| compound | system | theory | remark | result |
|---|---|---|---|---|
| amorphous oxide with a metal composition of In:Ga:Zn = 5:1:6 | Ga atom (neighbours O at 1.80, 1.82 and 1.86 Å; nearest metal Zn at 2.91 Å; 1.6 Å from the defect) with the most spin in its sphere at an O vacancy (charge +1; the missing O was bonded to 1 In, 1 Ga and 2 Zn; nearest metals Ga at 1.6 Å, In at 2.1 Å, Zn at 2.2 Å, Zn at 2.9 Å and Zn at 2.9 Å) | r2SCAN meta-GGA | a learned potential made the glass; it may ionize in a larger cell; this form is never the stable one in HSE06 | s-projected atomic spin population (PAW sphere) 0.039 electrons; α minus β p-electron population in the atom's PAW sphere 0.068 electrons; d-orbital spin population in the atom's PAW sphere 0.014 electrons |
| amorphous In-Ga oxide (In:Ga = 1:2) | In atom (neighbours O at 2.12, 2.12, 2.13, 2.17, 2.39 and 2.47 Å; nearest metal Ga at 3.19 Å; 4.44 Å from the defect) at an O vacancy (charge +1; the missing O was bonded to 3 Ga; nearest metals Ga at 1.6 Å, Ga at 1.9 Å, Ga at 2.2 Å, In at 3.2 Å and Ga at 3.7 Å) | HSE06 on r2SCAN geometries | a learned potential made the glass; this form is never the stable one in HSE06 | s-projected atomic spin population (PAW sphere) 0.005 electrons; α minus β p-electron population in the atom's PAW sphere 0.003 electrons; d-orbital spin population in the atom's PAW sphere 0.001 electrons |
| a-InGaZnO₄ (cooling rate 270 K/ps) | In atom (neighbours O at 2.06, 2.09 and 2.19 Å; nearest metal In at 3.02 Å; 2.47 Å from the defect) with the most spin in its sphere at an O vacancy holding one H (charge 0; as H on metal; the missing O was bonded to 2 In and 2 Zn; nearest metals Zn at 1.9 Å, In at 2.0 Å, In at 2.5 Å, Zn at 2.8 Å and In at 3.5 Å) | LAK on r2SCAN geometries | a learned potential made the glass; this form is never the stable one in HSE06 | s-projected atomic spin population (PAW sphere) 0.153 electrons; α minus β p-electron population in the atom's PAW sphere 0.107 electrons; d-orbital spin population in the atom's PAW sphere 0.000 electrons |
| amorphous Ga2O3 | Ga atom (neighbours O at 1.81, 1.85, 1.89 and 1.90 Å; nearest metal Ga at 2.91 Å; 4.27 Å from the defect) at an O vacancy (charge +1; the missing O was bonded to 3 Ga; nearest metals Ga at 1.8 Å, Ga at 1.9 Å, Ga at 2.6 Å, Ga at 3.1 Å and Ga at 3.5 Å) | r2SCAN meta-GGA | a learned potential made the glass; this form is never the stable one in HSE06 | s-projected atomic spin population (PAW sphere) 0.006 electrons; α minus β p-electron population in the atom's PAW sphere 0.007 electrons; d-orbital spin population in the atom's PAW sphere 0.001 electrons |
| amorphous gallium-zinc oxide (2:1 Ga:Zn) | O atom (neighbours Ga at 1.84 Å (which has 4 O), Ga at 1.87 Å (4 O), Ga at 2.13 Å (4 O); 4.8 Å from the defect) at an O vacancy holding one H (charge 0; as H on metal; the missing O was bonded to 3 Ga; nearest metals Ga at 1.5 Å, Ga at 2.0 Å, Ga at 2.7 Å, Zn at 2.8 Å and Zn at 3.4 Å) | LAK on r2SCAN geometries | a learned potential made the glass; this form is never the stable one in HSE06 | s-projected atomic spin population (PAW sphere) 0.016 electrons; α minus β p-electron population in the atom's PAW sphere 0.065 electrons |
| amorphous oxide with a metal composition of In:Ga:Zn = 1:3:6 | O atom (neighbours Zn at 1.93 Å (which has 3 O), Zn at 1.95 Å (4 O), Zn at 2.00 Å (4 O), Zn at 2.00 Å (5 O); 2.51 Å from the defect) at interstitial H (charge 0; as H on metal; nearest metals Zn at 1.7 Å, Zn at 1.7 Å, Ga at 2.8 Å, Zn at 2.8 Å and Zn at 3.1 Å) | r2SCAN meta-GGA | a learned potential made the glass; the structure isn't a minimum in HSE06; this form is never the stable one in HSE06 | s-projected atomic spin population (PAW sphere) 0.003 electrons; α minus β p-electron population in the atom's PAW sphere 0.091 electrons |
| amorphous In-Ga-Zn oxide (In:Ga:Zn = 1:2:1) | In atom (neighbours O at 2.11, 2.15, 2.19, 2.23, 2.25 and 2.49 Å; nearest metal Ga at 3.20 Å; 4.5 Å from the defect) at an O vacancy holding one H (charge 0; as H on metal; the missing O was bonded to 1 In, 1 Ga and 1 Zn; nearest metals Ga at 1.8 Å, In at 2.1 Å, Zn at 2.5 Å, Ga at 2.9 Å and Zn at 3.1 Å) | HSE06 on r2SCAN geometries | a learned potential made the glass; it may ionize in a larger cell; this form is never the stable one in HSE06 | s-projected atomic spin population (PAW sphere) 0.007 electrons; α minus β p-electron population in the atom's PAW sphere 0.003 electrons; d-orbital spin population in the atom's PAW sphere 0.001 electrons |
| amorphous In-Ga-Zn oxide (In:Ga:Zn = 4:2:3) | In atom (neighbours O at 2.04, 2.05, 2.07 and 2.08 Å; nearest metal Ga at 3.27 Å; 4.55 Å from the defect) at an O vacancy (charge +1; the missing O was bonded to 1 In, 1 Ga and 2 Zn; nearest metals Ga at 1.7 Å, Zn at 2.1 Å, Zn at 2.2 Å, In at 2.4 Å and Zn at 3.5 Å) | HSE06 on r2SCAN geometries | a learned potential made the glass; this form is never the stable one in HSE06 | s-projected atomic spin population (PAW sphere) 0.003 electrons; α minus β p-electron population in the atom's PAW sphere 0.002 electrons; d-orbital spin population in the atom's PAW sphere 0.000 electrons |
| amorphous In-Ga-Zn oxide (In:Ga:Zn = 4:1:1) | In atom (neighbours O at 2.17, 2.19, 2.19, 2.27, 2.29 and 2.33 Å; nearest metal Zn at 2.89 Å; 4.27 Å from the defect) at an O vacancy (charge +1; the missing O was bonded to 3 In; nearest metals In at 1.8 Å, In at 2.3 Å, In at 2.7 Å, In at 3.8 Å and In at 3.9 Å) | LAK on r2SCAN geometries | a learned potential made the glass; it may ionize in a larger cell; this form is never the stable one in HSE06 | s-projected atomic spin population (PAW sphere) 0.008 electrons; α minus β p-electron population in the atom's PAW sphere 0.000 electrons; d-orbital spin population in the atom's PAW sphere 0.000 electrons |
| amorphous gallium-zinc oxide (1:2 Ga:Zn) | Ga atom (neighbours O at 1.81, 1.83, 1.86 and 1.87 Å; nearest metal Zn at 2.82 Å; 4.49 Å from the defect) at an O vacancy (charge +1; the missing O was bonded to 4 Zn; nearest metals Zn at 1.8 Å, Zn at 2.2 Å, Zn at 2.2 Å, Zn at 2.5 Å and Zn at 3.3 Å) | HSE06 on r2SCAN geometries | a learned potential made the glass; it may ionize in a larger cell; this form is never the stable one in HSE06 | s-projected atomic spin population (PAW sphere) 0.005 electrons; α minus β p-electron population in the atom's PAW sphere 0.003 electrons; d-orbital spin population in the atom's PAW sphere 0.000 electrons |
| amorphous indium-zinc oxide (1:5 In:Zn) | O atom (neighbours Zn at 2.04 Å (which has 5 O), Zn at 2.05 Å (4 O), In at 2.22 Å (6 O), In at 2.31 Å (5 O), In at 2.61 Å (6 O); H at 2.25 Å; 2.25 Å from the defect) at interstitial H (charge 0; as H on metal; nearest metals Zn at 1.7 Å, Zn at 2.2 Å, Zn at 2.6 Å, In at 2.6 Å and Zn at 2.6 Å) | HSE06 on r2SCAN geometries | a learned potential made the glass; this form is never the stable one in HSE06 | s-projected atomic spin population (PAW sphere) 0.004 electrons; α minus β p-electron population in the atom's PAW sphere 0.081 electrons |
| amorphous Ga-Zn oxide (Ga:Zn = 1:5) | Zn atom (neighbours O at 1.94, 1.96, 2.00 and 2.09 Å; nearest metal Ga at 2.86 Å; 4.67 Å from the defect) at an O vacancy holding one H (charge 0; as H on metal; the missing O was bonded to 1 Ga and 3 Zn; nearest metals Ga at 1.7 Å, Zn at 2.1 Å, Zn at 2.1 Å, Zn at 2.5 Å and Ga at 3.2 Å) | LAK on r2SCAN geometries | a learned potential made the glass; this form is never the stable one in HSE06 | s-projected atomic spin population (PAW sphere) 0.001 electrons; α minus β p-electron population in the atom's PAW sphere 0.001 electrons; d-orbital spin population in the atom's PAW sphere 0.001 electrons |
| amorphous oxide with a metal composition of In:Ga:Zn = 1:1:4 | O atom (neighbours Zn at 2.00 Å (which has 4 O), Zn at 2.00 Å (4 O), Zn at 2.06 Å (4 O), In at 2.25 Å (5 O); 2.62 Å from the defect) at interstitial H (charge 0; as H on metal; nearest metals Zn at 1.8 Å, Zn at 1.9 Å, Zn at 2.9 Å, Zn at 2.9 Å and Ga at 3.2 Å) | HSE06 on r2SCAN geometries | a learned potential made the glass; this form is never the stable one in HSE06 | s-projected atomic spin population (PAW sphere) 0.003 electrons; α minus β p-electron population in the atom's PAW sphere 0.044 electrons |
| amorphous indium-zinc oxide (2:1 In:Zn) | In atom (neighbours O at 2.08, 2.11, 2.19, 2.20, 2.34 and 2.35 Å; nearest metal In at 3.12 Å; 6.65 Å from the defect) at an O vacancy holding one H (charge 0; as H on metal; the missing O was bonded to 4 In; nearest metals In at 2.0 Å, In at 2.2 Å, In at 2.2 Å, In at 2.7 Å and Zn at 3.6 Å) | LAK on r2SCAN geometries | a learned potential made the glass; it may ionize in a larger cell; this form is never the stable one in HSE06 | s-projected atomic spin population (PAW sphere) 0.003 electrons; α minus β p-electron population in the atom's PAW sphere 0.001 electrons; d-orbital spin population in the atom's PAW sphere 0.001 electrons |
| amorphous In-Ga-Zn oxide (In:Ga:Zn = 10:1:1) | O atom (neighbours Ga at 1.87 Å (which has 4 O), In at 2.07 Å (5 O), In at 2.09 Å (3 O); 3.29 Å from the defect) at an O vacancy (charge +1; the missing O was bonded to 3 In; nearest metals In at 1.7 Å, In at 2.2 Å, In at 2.3 Å, In at 3.2 Å and In at 3.6 Å) | LAK on r2SCAN geometries | a learned potential made the glass; this form is never the stable one in HSE06 | s-projected atomic spin population (PAW sphere) 0.004 electrons; α minus β p-electron population in the atom's PAW sphere 0.050 electrons |
| amorphous oxide with a metal composition of In:Ga:Zn = 3:1:2 | O atom (neighbours Zn at 2.12 Å (which has 5 O), In at 2.14 Å (6 O), In at 2.23 Å (4 O), In at 2.25 Å (6 O); 3.32 Å from the defect) at an O vacancy (charge +1; the missing O was bonded to 2 In, 1 Ga and 1 Zn; nearest metals In at 1.7 Å, In at 1.9 Å, Ga at 2.2 Å, Zn at 3.0 Å and Ga at 3.4 Å) | HSE06 on r2SCAN geometries | a learned potential made the glass; it may ionize in a larger cell; this form is never the stable one in HSE06 | s-projected atomic spin population (PAW sphere) 0.005 electrons; α minus β p-electron population in the atom's PAW sphere 0.043 electrons |